Task: estimate the GGA-PBE result for GaAlO3 (R-3).
Answer: energy relative to the R32 order -3.478 meV/atom